Calculations on C (P63/mmc) (graphitic structure, in shear on (0001) along [2-1-10], other stresses relaxed) with r2SCAN+rVV10 yield a bond length d of the most stretched C–C pair at a shear strain of 0% of 1.417 Å, a bond length d of the most stretched C–C pair at a shear strain of 1.4% of 1.417 Å, a bond length d of the most stretched C–C pair at a shear strain of 3.5% of 1.417 Å, a bond length d of the most stretched C–C pair at a shear strain of 7% of 1.417 Å, a bond length d of the most stretched C–C pair at a shear strain of 8.8% of 1.417 Å and a bond length d of the most stretched C–C pair at a shear strain of 10.1% of 1.417 Å.